- strontium zinc niobate [P-3m1]: r²SCAN shear modulus G 67 GPa, Young's modulus E 175 GPa
- AgMnF6 (silver manganese fluoride) [P-1]: r2SCAN+U shear modulus G 18 GPa, Young's modulus E 45 GPa
- lithium sulphide [P63/mmc]: r²SCAN shear modulus G 19 GPa, Young's modulus E 49 GPa
- Nb3Te4 (niobium telluride) [P63/m]: r²SCAN shear modulus G 39 GPa, Young's modulus E 97 GPa
- intermetallic Ca2AgZn3 [Cm]: r²SCAN shear modulus G 22 GPa, Young's modulus E 57 GPa
- Hf5NbC6 (hafnium niobium carbide) [C2/m]: r²SCAN shear modulus G 205 GPa, Young's modulus E 487 GPa
- BaCaIN [R-3m]: r2SCAN+rVV10 shear modulus G 25 GPa, Young's modulus E 64 GPa
- Mn2Zn5 [C2/c]: r²SCAN shear modulus G 43 GPa, Young's modulus E 112 GPa